Simulation summary

According to DFT (PBEsol), LiSeAsS [#6] has an average nearest-neighbor distance for arsenic atoms of 2.200 Å.